Simulation summary

Ge-site Hf impurity at the 90-degree Shockley partial dislocation in germanium (#227) (Burgers vector 1/6⟨112⟩, line along ⟨110⟩, glide plane (111), core structure: glide set, with the double-period reconstruction, one defect per 16.1 Å of line) was studied in r2SCAN meta-GGA, where its nearest-neighbor distance of Hf in bulk, q = 0 equals 2.61 Å, its net charge on the hafnium atom from Löwdin population analysis, for the bulk defect with total charge 0 equals 0.92 e and its ΔV_rel (bulk, q = 0) equals 14.4 Å3.